* isolated neutral Rb–Sr diatomic system, lowest-energy electronic solution found, vs. two non-interacting atoms: scalar-relativistic r²SCAN (remark: not checked against measurements) pair potential V(r) at r = 2.2 Å 4.943 eV, pair potential V(r) at r = 2.4 Å 3.053 eV, pair potential V(r) at r = 2.6 Å 1.994 eV, pair potential V(r) at r = 2.8 Å 1.352 eV, pair potential V(r) at r = 3 Å 0.935 eV, pair potential V(r) at r = 3.25 Å 0.602 eV